Crystal; Symmetry; Method; DOS within ~0.2 eV of EF [states/eV per atom]; ⟨vF⟩ [10⁵ m/s]
YRh2Sn; I4/mmm; vdW-DF2; 0.536; 4.375